DFT results

Task: estimate the r2SCAN+rVV10 result for the initially bare surface of amorphous HfO2 with sulfur replacing 7.5 oxygen atoms per square nanometer (simulation cell with a 1.20 nm² cross-section parallel to the surface) (remark: a rebuilt layer, which a real surface needn't reach; one patch of a glass that a learned potential made; the slab may be too thin).
Answer: modification-induced vacuum level shift, measured against the potential deep inside the slab 1.10 eV

Q: What does rev-vdW-DF2//r2SCAN+rVV10 give for fluorinated wurtzite ZnO(0001), with 5.6 bridging F per nm², after replacing 1.8 O per nm² by 2 F each (1.08 nm² cell) (remark: a rebuilt layer, which a real surface needn't reach; the polar slab has an unscreened field)?
A: The modification-induced vacuum level shift, measured against the potential deep inside the slab is 0.31 eV.

Q: What does HSE06//r2SCAN+rVV10 give for initially bare monoclinic ZrO2(-111), after replacing 1.5 O per nm² by 2 Br each (1.33 nm² cell)?
A: The modification-induced vacuum level shift, measured against the potential deep inside the slab is 0.77 eV.

Q: What does rev-vdW-DF2//r2SCAN+rVV10 give for (111)-oriented bixbyite In2O3 with 6.8 oxygen atoms per nm² of its clean surface exchanged for chlorine at 2 Cl per O (simulation cell with a 1.78 nm² cross-section parallel to the surface) (remark: a rebuilt layer, which a real surface needn't reach)?
A: The modification-induced vacuum level shift, measured against the potential deep inside the slab is 1.16 eV.

Task: estimate the RPBE//r2SCAN+rVV10 result for Cl-substituted hydroxylated MgO(111) (13.1 bridging OH/nm² before substitution, 13.1 OH/nm² replaced) (simulation cell with a 0.92 nm² cross-section parallel to the surface) (remark: a rebuilt layer, which a real surface needn't reach).
Answer: modification-induced vacuum level shift, measured against the potential deep inside the slab 3.68 eV

Task: estimate the rev-vdW-DF2//r2SCAN+rVV10 result for Si(111)(2×2) + 10.4 H/nm², adsorbed on the bare adatom–rest-atom surface (simulation cell with a 1.53 nm² cross-section parallel to the surface) (remark: a rebuilt layer, which a real surface needn't reach; r2SCAN+rVV10 missed its lab check on level shifts).
Answer: modification-induced vacuum level shift, measured against the potential deep inside the slab -0.19 eV

Q: What does r2SCAN+rVV10 give for an initially adsorbate-free β-Ga2O3(010) surface in a rearranged configuration, with O atoms replaced at an areal density of 2.9 nm⁻², each by 2 Cl (simulation cell with a 1.37 nm² cross-section parallel to the surface) (remark: a rebuilt layer, which a real surface needn't reach)?
A: The modification-induced vacuum level shift, measured against the potential deep inside the slab is -0.29 eV.

Task: estimate the RPBE//r2SCAN+rVV10 result for hydroxylated α-Al2O3(0001) (15.3 μ-OH nm⁻²) after adsorbing 5.8 HF nm⁻² (simulation cell with a 1.37 nm² cross-section parallel to the surface) (remark: a rebuilt layer, which a real surface needn't reach).
Answer: modification-induced vacuum level shift, measured against the potential deep inside the slab 1.37 eV

Task: estimate the r2SCAN+rVV10 result for pristine rutile TiO2(110) after adsorption of 2.6 HCl/nm² (simulation cell with a 1.15 nm² cross-section parallel to the surface) (remark: sensitive to the slab's thickness).
Answer: modification-induced vacuum level shift, measured against the potential deep inside the slab 0.43 eV

Task: estimate the r2SCAN+rVV10 result for initially bare AlN(10-10), after adsorbing 6.5 F per nm² (0.93 nm² cell) (remark: a rebuilt layer, which a real surface needn't reach).
Answer: modification-induced vacuum level shift, measured against the potential deep inside the slab 1.10 eV

Task: estimate the HSE06//r2SCAN+rVV10 result for a rearranged model of amorphous InGaZnO4 with OH termination in which bromine replaces 6.9 OH groups per square nanometer (simulation cell with a 1.16 nm² cross-section parallel to the surface) (remark: a rebuilt layer, which a real surface needn't reach; one patch of a glass that a learned potential made).
Answer: modification-induced vacuum level shift, measured against the potential deep inside the slab 1.27 eV

Q: What does HSE06//r2SCAN+rVV10 give for SiO2(0001) (α-quartz, 9.7 geminal silanols per nm² as prepared) after adsorption of HF to a coverage of 5.6 per nm² (simulation cell with a 1.44 nm² cross-section parallel to the surface)?
A: The modification-induced vacuum level shift, measured against the potential deep inside the slab is -0.06 eV.

Task: estimate the HSE06//r2SCAN+rVV10 result for H-passivated Ge(111) (one H per top Ge atom) in which 2.4 H/nm² have been swapped for I (simulation cell with a 1.25 nm² cross-section parallel to the surface) (remark: r2SCAN+rVV10 missed its lab check on level shifts).
Answer: modification-induced vacuum level shift, measured against the potential deep inside the slab 0.67 eV

Q: What does HSE06//r2SCAN+rVV10 give for Si0.5Ge0.5(100)-(2×1) with one H per dimer atom, after substituting Cl for 6.5 H per nm² (simulation cell with a 1.23 nm² cross-section parallel to the surface) (remark: one random arrangement of the alloy; r2SCAN+rVV10 missed its lab check on level shifts)?
A: The modification-induced vacuum level shift, measured against the potential deep inside the slab is 1.44 eV.

Q: What does HSE06//r2SCAN+rVV10 give for initially bare diamond(100), with symmetric dimers (2×1), after adsorbing 7.9 O per nm² (1.01 nm² cell) (remark: a rebuilt layer, which a real surface needn't reach; r2SCAN+rVV10 missed its lab check on level shifts; r2SCAN+rVV10's magnetism here may be an artefact)?
A: The modification-induced vacuum level shift, measured against the potential deep inside the slab is 1.31 eV.

Q: What does r2SCAN+rVV10 give for chlorine-modified β-Si3N4(10-10), obtained from the clean surface by replacing 4.5 N/nm² with 3 Cl apiece (simulation cell with a 1.32 nm² cross-section parallel to the surface) (remark: a rebuilt layer, which a real surface needn't reach)?
A: The modification-induced vacuum level shift, measured against the potential deep inside the slab is 0.11 eV.

Q: What does rev-vdW-DF2//r2SCAN+rVV10 give for hydroxylated rutile SnO2(110), with 4.7 terminal OH and 4.7 bridging OH per nm², after adsorbing 0.8 HF per nm² (simulation cell with a 1.29 nm² cross-section parallel to the surface) (remark: sensitive to the slab's thickness)?
A: The modification-induced vacuum level shift, measured against the potential deep inside the slab is 0.10 eV.

Q: What does rev-vdW-DF2//r2SCAN+rVV10 give for HCl-adsorbed hydroxylated hexagonal La2O3(0001) (6.7 HCl nm⁻², rearranged OH termination) (simulation cell with a 1.20 nm² cross-section parallel to the surface) (remark: a rebuilt layer, which a real surface needn't reach)?
A: The modification-induced vacuum level shift, measured against the potential deep inside the slab is 1.63 eV.

Task: estimate the RPBE//r2SCAN+rVV10 result for (0001)-oriented GaN with NH2 (θ = 0.75) and NH3 (θ = 0.25) on separate top Ga atoms, after F-for-NH2 substitution at an areal density of 8.6 × 10¹⁴ cm⁻² (simulation cell with a 1.05 nm² cross-section parallel to the surface) (remark: the polar slab has an unscreened field).
Answer: modification-induced vacuum level shift, measured against the potential deep inside the slab 1.93 eV

Task: estimate the rev-vdW-DF2//r2SCAN+rVV10 result for 4H-SiC(0001), with one H on each top Si atom, after adsorbing 6.1 H per nm² (simulation cell with a 0.98 nm² cross-section parallel to the surface) (remark: a rebuilt layer, which a real surface needn't reach; on the hexagonally stacked one of this polytype's two terraces; r2SCAN+rVV10 missed its lab check on level shifts).
Answer: modification-induced vacuum level shift, measured against the potential deep inside the slab -0.25 eV

Q: What does r2SCAN+rVV10 give for Cl-covered InP(110) at a coverage of 1.4 Cl atoms/nm², starting from the clean surface (simulation cell with a 1.47 nm² cross-section parallel to the surface) (remark: this method missed its lab check on level shifts)?
A: The modification-induced vacuum level shift, measured against the potential deep inside the slab is 0.41 eV.